bare Mo(110) versus amorphous SiO2 with 4.1 OH per nm², initial uptake of MoOCl4 after the inhibitor butanal (100 Pa; a full layer wherever it stays), precursor at 10 Pa
functional: transition-state theory on r²SCAN+rVV10 (no better than guessing on published processes)
remark: this method missed its lab check on sticking probabilities; first steps on ideal surfaces, not a film's selectivity; one patch of a glass that a learned potential made; the slab has a lower form; this approach missed its lab check on selectivity; uptake on Mo(110) is rough
log10 of the uptake rate on Mo(110) over that on SiO2 (250 °C): 1.2